{"formula": "wurtzite AlN", "sg": "P63mc", "case": "Mo on Al's site, charge +2, spin 1/2, about Cs symmetry, nucleus: N with 1 Mo at 1.95 Å and 3 Al at 1.96 Å, 1.95 Å from the atom with the most spin", "xc": "DFT-HSE06", "nitrogen-14 hyperfine interaction tensor eigenvalue closest to zero [MHz]": 4.51, "¹⁴N principal hyperfine coupling constant (middle by magnitude) [MHz]": -4.89, "A(¹⁴N) principal value (largest in magnitude) [MHz]": -5.64, "part of the ¹⁴N hyperfine constant a_iso due to core-electron spin polarization [MHz]": -1.79}